First-principles data

formula  system  theory  remark  isotropic ⁷³Ge hyperfine constant [MHz]  ⁷³Ge dipolar hyperfine constant T (A∥ = a_iso + 2T) [MHz]
alpha-Ge  substitutional cobalt dopant (Co_Ge), at the measured lattice, charge 0, spin 1/2, about C3v symmetry, nucleus: Ge with 4 Ge at 2.44 to 2.45 Å, 4.01 Å from the atom with the most spin, mean of 3 alike  DD-PBE0 on HSE06 geometries  may be spin-contaminated; the isotropic part lacks core polarization  -17.2  -0.97